Calculated properties

| compound | space group | system | theory | remark | result |
|---|---|---|---|---|---|
| FeVO4 (iron vanadate) | #65 | - | PBEsol+U | - | magnetization M 0.83 μB per atom |
| MoSiC2 | #186 | - | LDA | - | near-Fermi-level density of states (DOS, window half-width ≈ 0.2 eV) 0.356 states/eV per atom |
| ordered Hf0.75Zr0.25Se2 | #12 | (100) biaxial strain, ε = -2% | PET-OMat-S+D3(BJ) (machine-learned potential) | - | strain energy 8.548 meV per atom; avg. in-plane stress (+ = tension) -2.791 GPa |
| GeSSe | - | nanosheet, uniaxially strained in-plane by +2.4%, normal to a shortest lattice vector, remaining dimensions unchanged | LDA | doubtful | E_vac − EF 5.70 eV |
| double perovskite Na2LiAlH6 | - | +2% uniaxial strain parallel to [110] | PBEsol | doubtful | orientationally averaged effective hole mass (harmonic average) 0.600 m₀ |
| InC | Fm-3m | - | PET-OMAD-S (machine-learned potential) | - | cell volume per atom 13.6 Å³ per atom |
| ordered Sc0.5In0.5N | #123 | +0.5% uniaxial strain parallel to [001] | PBEsol | - | cell volume per atom 12.1 Å³ per atom |
| cubic strontium zirconate | #221 | - | LAK | - | average electron effective mass 0.53 m₀ |